Computed values

With HSE06 on r2SCAN geometries, we obtain for an O atom (bonded to 2 In, 1 Ga and 1 Zn; 2.78 Å from the defect) at an O vacancy (charge +2; the missing O was bonded to 2 In and 2 Zn; nearest metals Zn at 2.3 Å, Zn at 3.1 Å, In at 3.1 Å and In at 3.2 Å) in amorphous InGaZnO4 of low density (5.24 g/cm³) (remark: such values missed their lab check; a learned potential made the glass) a ¹⁷O NMR quadrupolar coupling parameter C_Q of 1.72 MHz.